amorphous SiO2 (4.1 OH/nm²), etch step (*O)SiF3 + HF(g) + NH3(g) → *OH + NH3(g) + SiF4(g) (HF breaking the last Si-O back bond, with NH3 as the proton's relay; once the site has reacted with 2 HF), at a site where one Si atom starts bonded to F at 1.56, F at 1.57, F at 1.57, O at 1.60 Å, 1.45 nm² cell | RPBE//r2SCAN+rVV10 (remark: r2SCAN+rVV10 missed its lab check on barriers; one patch of a glass that a learned potential made; one site of one small amorphous model; the surface is metastable, as it has a lower form) | E_a from the adsorbed state: 0.41 eV | E_TS relative to the separated reactants: -0.23 eV
the aqueous cleavage of the Ti-O bond of Ti(OH)3-OTi(OH)3 (a cluster model of TiO2) by OH⁻, 1 further explicit water, etchant at 1 mol/L, hydrolysis | LC-ωPBE-D3(BJ)/SMD//B3LYP-D4 (remark: this method missed its lab check; includes the metal's uptake of water; the metal may hold too few waters; with so few waters the separated reactants lie too high, so the etchant seems too reactive; forms with a further bridge, which can be much lower, were left out) | relative Gibbs energy of the pre-reactive complex (25 °C, separated reactants as zero): -62.6 kJ/mol | Gibbs energy of activation Δ‡G from separated reactants (titanium–oxygen bond cleavage, T = 25 °C): -32.5 kJ/mol | ΔG_PC relative to isolated reactants (T = 25 °C): -43.4 kJ/mol
Si, interstitial vanadium adjacent to substitutional Au, charge +2, spin 1, about C2v symmetry | HSE06 | total gold spin population: -0.11 electrons | total silicon spin population: -0.12 electrons | total vanadium spin population: 2.23 electrons
Ti substituting for Al at the coincidence interface of Al3Sc(111) with Ti(0001), one solute atom per 0.87 nm², matched at 1:4 surface cells, rotated by 0°, Ti strained by -1.6% and -1.6% | r²SCAN (remark: not checked against measurements; an idealized interface, with no sites tried inside the Ti; the conductor would break within itself first) | E_seg,FS (substitutional site in bulk Al3Sc, solute on the Al3Sc fracture surface, negative if favourable): 0.00 eV
alpha-Al2O3 (R-3c), Na on Al's site, charge +1, spin 3/2, about C3 symmetry, nucleus: Al with 6 O at 1.78 to 2.03 Å, 1.96 Å from the atom with the most spin, mean of 3 alike | PBEsol on HSE06 geometries (remark: the ground state is unsure) | quadrupole coupling constant C_Q(²⁷Al): 4.62 MHz | spin-up minus spin-down electron count in the atom's Voronoi cell: -0.004 electrons
rutile TiO2 (P42/mnm), Pt_{Ti}, net spin 2 μB at charge +2 and 1 μB at charge +1 | r²SCAN (remark: the spin is unsure; depends on the cell's size; from an extrapolated curve; such values missed their lab check) | E_rel (q = +2, from the q = +1 geometry): 0.47 eV | S_HR in charge state +2, from the geometry of charge state +1: 9.1
MgO (Fm-3m), Cr on Mg's site, charge 0, spin 2, about D4h symmetry, nucleus: Cr with 6 O at 2.07 to 2.20 Å, part of the defect and with the most spin | HSE06 (remark: transition-metal guests' couplings missed their lab check; the orbital term is left out, and may be large) | Fermi contact hyperfine coupling of ⁵³Cr: 32.8 MHz | ⁵³Cr dipolar hyperfine coupling A_dip (A∥ = A_iso + 2A_dip): 6.95 MHz
amorphous InGaZnO4 with one added Ag atom, charge +1, mean over cells | r²SCAN (remark: a learned potential made the glass) | Bader charge of Ag at the highest-energy point of the migration path: 0.59 e | saddle-point net spin moment for migration: 0.0 μB | d_NN(Ag) at the migration transition state: 2.19 Å | E_strain(TS) of the amorphous host, migration: 2.17 eV
interstitial O near the interfaces of the ZrO2/SiO2/Si(001) structure, 0.9 Å into the amorphous SiO2 from interface 1, the upper (001) face of Si against SiO2, bonded to 2 Si at charge +1, bonded to 2 Si at charge -2, Fermi level at the VBM of Si, against O2 molecules | HSE06 (remark: one site in one model; its rebonding leaves an atom further out short of a bond; the defect moves or rebonds away from this site; not converged with the cell's size; not checked against measurements) | defect formation energy in charge state +1: -1.25 eV | defect formation energy in charge state 0: -1.20 eV | defect formation energy in charge state -1: -0.45 eV
IrSi (Pnma), vacancy-mediated migration of Be, on Si's site, paired with a vacancy of Si, axes b < a < c | r²SCAN (remark: not checked against measurements; activation energies built on it missed their lab check) | migration energy along [010]: 0.80 eV | E_m (3D), upper bound: 1.44 eV | highest transition-state energy among the impurity hops, referenced to the ground-state impurity–vacancy complex: 0.73 eV
reaction SiH2I2* → SiHI2* + H* on Si-terminated tetragonal MoSi2(112) precovered with 1.8 C6H6 per nm², 1.65 nm² cell | harmonic transition-state theory on RPBE//rev-vdW-DF2 (remark: the reactant is unbound in this method, so this means little) | base-10 logarithm of the forward reaction rate constant in s⁻¹ at 200 °C: 8.7 | base-10 logarithm of the forward reaction rate constant in s⁻¹ at 300 °C: 9.3 | base-10 logarithm of the forward reaction rate constant in s⁻¹ at 400 °C: 9.8
intermediate II of the aqueous-phase, NH3-assisted hydrolysis of Si–Ge in SiH2(OH)–GeH3 (SiGe cluster), 3 further explicit waters, etchant at 1 mol/L, associative path; at this point: with the bond broken and a new group on the center | B3LYP-D4/C-PCM | interatomic distance r(Si-Ge) for the bond to the departing group: 4.207 Å
reaction Ni(tmeda)Cl2* → NiCl2* + tmeda* on Al/Ni-terminated NiAl(110) precovered with 3.0 CH3CH(CH2)CH3 per nm², 1.64 nm² cell, tmeda: tetramethylethylenediamine | harmonic transition-state theory on r2SCAN+rVV10//rev-vdW-DF2 (remark: the same calculation in rev-vdW-DF2 missed its lab check on clean surfaces' barriers; the path may rise further; only an estimate, as no saddle converged; may be too fast, as any rise to the separated fragments isn't counted; may be bound too weakly, as this method favours another spin) | base-10 logarithm of the forward reaction rate constant in s⁻¹ at 200 °C: 8.1 | base-10 logarithm of the forward reaction rate constant in s⁻¹ at 300 °C: 8.9 | base-10 logarithm of the forward reaction rate constant in s⁻¹ at 400 °C: 9.4
amorphous In-Zn-O with In:Zn = 2:1, O atom (bonded to 3 In and 1 Zn; 2.76 Å from the defect) at an O vacancy holding one H (charge -1; as H on metal; the missing O was bonded to 4 In; nearest metals In at 1.7 Å, In at 2.4 Å, In at 2.5 Å, In at 2.5 Å and Zn at 2.8 Å) | r²SCAN (remark: not checked against measurements; a learned potential made the glass; it may ionize in a larger cell; metals trap two of the electrons, and in HSE06 such forms are almost never as stable as charge +1; includes a lasting rearrangement of the glass; without the cell's charged background, about 0.2 eV higher per unit of positive charge; with the core hole its sign may differ) | O 1s XPS binding energy shift (initial-state approximation) referenced to the mean of all O sites in the defect-free film: 0.21 eV | ΔE_B(O 1s, initial state) with respect to the same site in the defect-free cell: 0.46 eV
reaction Ti(N(CH3)2)4* → Ti(CH3NCH2)(N(CH3)2)3* + H* on Si-terminated C54-TiSi2(111) precovered with 8.8 Cl per nm², 1.82 nm² cell | RPBE//rev-vdW-DF2 (remark: the layer has a lower arrangement that the search missed; the surface itself rearranges; the layer rearranges into a higher form than its reference, and a lower one may exist; may include a further rebuilding of the surface; the clean surface was searched harder than the layer; it binds differently on the clean surface) | coverage-induced shift of the transition-state energy from its clean-surface value, both relative to the gas phase: 1.78 eV
InGaZnO4 glass, reaction In-O + HF → In-F + H-O of one molecule with one In-O bond, at one 2.13 Å bond picked as typical, with the attacked In bonded to 6 O, and the leaving O to 1 Ga and 2 In at angles of 98° and 136° to the bond | rev-vdW-DF2 on r2SCAN+rVV10 geometries (remark: the same calculation in r2SCAN+rVV10 missed its lab check on reaction energies; a learned potential made the glass; other bonds change too; the search is unsure in glasses with a metal; the molecule falls apart with no barrier; the attacked bond doesn't fully break) | reaction energy ΔE referenced to the isolated molecule and the bare glass, negative if favorable: -0.33 eV
NiSi (Pnma), vacancy-mediated migration of Hf, on Ni's site, paired with a vacancy of Ni, axes b < a < c | PBEsol on r2SCAN geometries (remark: not checked against measurements; an upper bound; activation energies built on it missed their lab check) | migration energy along [010]: 2.13 eV | upper estimate of the hopping barrier for two-dimensional migration within the (001) plane: 2.81 eV | E_m (3D), upper bound: 2.81 eV | highest transition-state energy among the impurity hops, referenced to the ground-state impurity–vacancy complex: 0.58 eV
4H-SiC (P63mc), Al on C's site, 4H polytype, hexagonal (h) C site, charge +4, 1 unpaired electron, Al relaxed off the site, like an interstitial beside a vacancy, no free-carrier scattering, averaged over directions | HSE06 (partly with r2SCAN force constants) + T-matrix and Boltzmann transport (remark: the same calculation in r2SCAN missed its lab check on dopants that give free carriers; the defect's scattering is probably a little low; leaves out scattering by the defect's spin or reorientation; rough, as its electronic state depends on the k-points) | lattice contribution to the thermal conductivity at 300 K with 1 × 10¹⁷ defects per cm³: 466 W/m-K | lattice thermal conductivity (LTC) with 1 × 10^18 defects/cm^3 at T = 300 K: 429 W/m-K | lattice heat conductivity for 1 × 10¹⁹ defects per cubic centimeter at 300 K: 293 W/m-K | κ_latt(300 K) at a defect concentration of 1×10²⁰ cm⁻³: 125 W/m-K
Si-Si oxidation in SiH2(OH)-SiH3 (Si cluster model) by aqueous H2O2 + HF, 3 further explicit waters, etchant at 1 mol/L, its parts already together, multistep oxidation | ωB97M-V/SMD//B3LYP-D4 (remark: this method missed its lab check) | Gibbs free energy of activation ΔG‡ at 25 °C for the greatest climb from the reactants or any previously reached minimum: 99.8 kJ/mol | base-10 logarithm of the per-bond Eyring rate in s⁻¹ at 25 °C and a pre-associated etchant concentration of 1 mol L⁻¹: -4.7
loss of one O atom from adsorbed MoOCl4 to the Mo(110) surface, leaving MoCl4* and O*, at a CO precoverage of 5.3 per nm², 1.12 nm² cell | harmonic transition-state theory on optB88-vdW//rev-vdW-DF2 (remark: the same calculation in rev-vdW-DF2 missed its lab check on clean surfaces' barriers; a pose with a barely broken bond is lower; an adsorbed state may be short-lived; it may split as it lands; the saddle has no imaginary mode on a rigid slab; the layer rearranges into a higher form than its reference, and a lower one may exist; may be too fast, as any rise to the separated fragments isn't counted; further bonds break past the saddle) | base-10 logarithm of the forward reaction rate constant in s⁻¹ at 200 °C: 12.8 | base-10 logarithm of the forward reaction rate constant in s⁻¹ at 300 °C: 12.7 | base-10 logarithm of the forward reaction rate constant in s⁻¹ at 400 °C: 12.7
α-In2Se3-type monolayer of Ga2Se2Te (Se-Ga-Se-Ga-Te from the bottom), relaxed from a polar start, fourfold metal below and sixfold above | r2SCAN+rVV10 (remark: not checked against measurements; another form is lower than the polar one) | height difference h between the uppermost and lowermost atomic planes: 6.41 Å | height of the middle anion above the metals' mean: 0.381 Å | OOP 2D polarization (positive when pointing up): -6.95 pC/m | step in the planar-averaged electrostatic potential, upper vacuum minus lower: -0.785 V
gas-phase dissociative ionization e⁻ + SeMePh → SePh + CH3⁺ + 2 e⁻ | PBE0-D3(BJ)//ωB97X-D3(BJ) (remark: not checked against measurements) | 0 K thermochemical threshold energy: 12.46 eV
the reaction MoH2Cp2* + H* → MoH2(Cp)* + CpH* on Si-terminated Mo5Si3(110) | harmonic transition-state theory on r2SCAN+rVV10//rev-vdW-DF2 (remark: the same calculation in rev-vdW-DF2 missed its lab check on barriers; the path may rise further; only an estimate, as no saddle converged) | log10 of the forward rate constant in s⁻¹ at 200 °C, per site at unit coverages: -1.8 | log10 of the forward rate constant in s⁻¹ at 300 °C, per site at unit coverages: 1.0 | log10 of the forward rate constant in s⁻¹ at 400 °C, per site at unit coverages: 3.0 | log10 k_b (s⁻¹ per site, unit coverages) at 300 °C: -14.6
Ru(0001) (clean surface), C atom (bonded to H and 2 C, and to 2 Ru of the surface) of intact adsorbed (benzene)(1,3-cyclohexadiene)ruthenium, coverage 0.99 per nm² | r2SCAN on r2SCAN+rVV10 geometries (remark: partly dissociated, with a bond stretched by over 18%) | ground-state q_Bader(C): -0.21 e